normal spinel magnesium aluminate, Mg-site C; HSE06; distance from the C atom to its nearest neighbour, O (charge -2): 1.29 Å; displacement of the C atom from the lattice site (charge -2): 1.70 Å
bixbyite indium oxide, In-site C, 24d site, 6-fold O coordination, mean distance 2.19 Å; DD-RSH-CAM; distance from the C atom to its nearest neighbour, O (charge +1): 1.26 Å; displacement of the C atom from the lattice site (charge +1): 1.21 Å